Computed values

r2SCAN meta-GGA run on FeGeMnRh in F-43m, -2.4% (111) biaxial strain, out-of-plane dimension fixed finished: calculated Eg = 0.0 eV
optB88-vdW+SOC run on ZrVS3Se in Pm finished: calculated Eg = 0.0 eV
PBEsol+SOC run on NiLi2CuO4 in P2/m finished: calculated Eg = 0.0 eV
HISS run on AsNi5Pb in P4/mmm, lattice fixed to that of Ni5GeAs finished: calculated Eg = 0.0 eV